calcium dioxide (CaO2) (C2/c, monoclinic) was studied in PBEsol, where its volume per atom equals 12.2 A^3/atom.